First-principles data

compound, symmetry, theory, result
LiAsF6·H2O, Imma, r2SCAN meta-GGA, number of electrons in occupied 1s states per H atom 0.3; barycentre of the filled part of the H 1s band referenced to the valence band edge E_v -5.32 eV; number of electrons in occupied 4s states per As atom 0.6; barycentre of the filled part of the As 4s band referenced to the valence band edge E_v -9.31 eV; number of electrons in occupied 4p states per As atom 0.9; barycentre of the filled part of the As 4p band referenced to the valence band edge E_v -5.51 eV
Sc2ZrRu3Si3, #38, r2SCAN meta-GGA, bulk elastic modulus 178 GPa
Ti4Nb3Mo4, #12, r2SCAN meta-GGA, number of electrons in occupied 3d states per Ti atom 2.8; occupied Ti 3d band center relative to the Fermi level -1.40 eV; number of electrons in occupied 4d states per Nb atom 4.3; occupied Nb 4d band center relative to the Fermi level -1.95 eV; number of electrons in occupied 4d states per Mo atom 5.4; occupied Mo 4d band center relative to the Fermi level -1.93 eV
CaLaNi2, Amm2, r2SCAN meta-GGA, number of electrons in occupied 5d states per La atom 2.5; occupied La 5d band center relative to the Fermi level -2.02 eV; number of electrons in occupied 4f states per La atom 0.2; occupied La 4f band center relative to the Fermi level -1.52 eV; number of electrons in occupied 3d states per Ni atom 9.0; occupied Ni 3d band center relative to the Fermi level -1.69 eV
Na2Tl2B10O17, #15, r2SCAN meta-GGA, elastic stiffness constant C46 -11.7 GPa
NaZnPO4, P21/c, r2SCAN meta-GGA, ΔE_f -2.27 eV per atom
BaSrGe, #129, r2SCAN meta-GGA, bulk elastic modulus 26 GPa
In2GaSn3, #12, r2SCAN meta-GGA, ε_1 at 633 nm -41; Im(ε) at 633 nm 16
C14H18CuN4O14, #2, r²SCAN+rVV10, net spin moment 0.02 μB per atom
Ag4Br5F2, #12, r²SCAN+rVV10, ΔE_f -0.61 eV per atom
La8GeAs5, I-4, r²SCAN+rVV10, worst-axis ρ_0λ 25.4 ×10⁻¹⁶ Ω m²
Y2Co3, Immm, r2SCAN meta-GGA, mean atomic volume 17.9 Å³/atom
copper aluminum telluride, #6, r²SCAN+rVV10, elastic stiffness constant C11 87.3 GPa; elastic stiffness constant C12 2.7 GPa; elastic stiffness constant C13 12.0 GPa; elastic stiffness constant C22 87.5 GPa; elastic stiffness constant C23 11.7 GPa; elastic stiffness constant C33 23.0 GPa
Ba4SrFe3O12, #229, r²SCAN+U, NN Fe–O separation 1.77 Å; NN Sr–O separation 2.32 Å; NN Ba–O separation 2.89 Å
VMn2Zn, P4/mmm, r2SCAN meta-GGA, electronic DOS at the Fermi energy 0.22 per eV per atom
SrPd6SiAs3, #187, r2SCAN meta-GGA, worst-axis ρ_0λ 19.1 ×10⁻¹⁶ Ω m²
neodymium hydride oxide, #129, r2SCAN meta-GGA, bulk elastic modulus 113 GPa
KS2F9, #2, r²SCAN+rVV10, hole effective mass at 25° from [1−1−1] 6.8 mₑ; hole effective mass at 28° from [111] 13 mₑ; hole effective mass at 11° from [11−1] 29 mₑ
Ti2Ni2Sn, P4/mbm, r2SCAN meta-GGA, mean atomic volume 14.7 Å³/atom
K3USb3Se8, #166, r²SCAN+rVV10, mean Bader basin volume V_Bader of K 22.1 Å^3; mean Bader basin volume V_Bader of U 21.0 Å^3; mean Bader basin volume V_Bader of Sb 22.3 Å^3; mean Bader basin volume V_Bader of Se 37.2 Å^3
Nb2CTeS, P3m1, r²SCAN+rVV10, elastic stiffness constant C11 247 GPa; elastic stiffness constant C12 50.4 GPa; elastic stiffness constant C13 22.5 GPa; elastic stiffness constant C33 79.8 GPa; elastic stiffness constant C44 23.5 GPa; elastic stiffness constant C14 0.5 GPa
LiAg3F4, #31, r2SCAN meta-GGA, ΔE_f -1.59 eV per atom
Ba3Cr2WO9, P63/mmc, r²SCAN+U, hole effective mass m_h* in the (001) plane 5.9 mₑ
Y2NiSb4, #115, r²SCAN+rVV10, absorption cross section per unit volume of a small sphere in water from 400 to 700 nm 20 μm²/μm³; absorption cross section per unit volume of a small sphere in water from 700 to 1350 nm 5.0 μm²/μm³